Task: estimate the r2SCAN+SOC result for the Sr2CuSi (11-20) surface [R3m, no. 160] (t_film = 10.4 Å).
Answer: work function 2.83 eV

Q: What does r2SCAN give for a neutral Sb vacancy in Ti2SbS [R3m] (52-atom cell)?
A: The density of states within about 0.4 eV of the Fermi level is 0.662 states/eV per atom.